Simulation summary

We ran r2SCAN meta-GGA on Cd2(SO3)(SO4) (Pm) and found that its D$_{calc}$ is 4.71 g/cc, its signed distance to the hull of all other phases (positive above) is 73 meV atom⁻¹ and its cohesive energy is 3.97 eV/atom.